| Compound | Space group | Theory | Remark | Magnetization M [Bohr magnetons per atom] |
|---|---|---|---|---|
| Hg3Te2At2 | I212121 | r2SCAN+rVV10 | - | 0.00 |
| ordered Rb0.5Na0.5FeO2 | P2_1, monoclinic | DFT-PBE | - | 0.00 |
| SnNb3S6 | P6_322, hexagonal | r2SCAN+rVV10 | - | 0.00 |
| IrAsTe2Cl | P2_1, monoclinic | r2SCAN+D4 | - | 0.00 |
| TaIr6Zn | Fm-3m | DFT-PBE | - | 0.00 |
| defect chalcopyrite CdIn2Te4 | I-4 | DFT-r2SCAN | - | 0.00 |
| K2SiTe3 | C2/m, monoclinic | DFT-r2SCAN | - | 0.00 |
| Mn2SnBr6 | Pnnm, orthorhombic | r2SCAN+U+rVV10 | - | 0.00 |
| PbBiOSF | Pnma, orthorhombic | r2SCAN+rVV10 | - | 0.00 |
| Li4RhO4 | P4_2/mcm, tetragonal | DFT-r2SCAN | the magnetic order is undecided | 0.00 |
| PmHg6Zn | Fm-3m, cubic | DFT-r2SCAN | 4f moments left out; the magnetic order is undecided | 0.08 |
| wulfenite (PbMoO4) | I41/a | DFT-PBE | - | 0.00 |
| RbBiSe2 | R-3m, rhombohedral | DFT-r2SCAN | - | 0.00 |
| CsV2HS2 | Cmcm, orthorhombic | r2SCAN+rVV10 | - | 0.00 |
| FeZrCl6 | P312 | r2SCAN+U | the magnetic order is undecided | 0.50 |
| K2MgSi2N4 | C222, orthorhombic | DFT-HSE06 | - | 0.00 |
| Rb2CuVSe4 | Fddd, orthorhombic | DFT-PBE | - | 0.00 |
| RaThBr6 | C2/m, monoclinic | r2SCAN+rVV10 | - | 0.00 |
| LaCuGe | P6_3/mmc, hexagonal | DFT-r2SCAN | - | 0.00 |
| LiMn2Br2Cl4 | P1, triclinic | r2SCAN+rVV10 | - | 1.00 |
| BeAl2TiO6 | P-1, triclinic | DFT-r2SCAN | - | 0.00 |
| Rb3AuBr2 | I4/mmm, tetragonal | DFT-r2SCAN | - | 0.00 |
| calcium selenogallate (CaGa2Se4) | Cc, monoclinic | r2SCAN+D3 | - | 0.00 |
| Fe3Ir | Pm-3m, cubic | DFT-r2SCAN | - | 2.50 |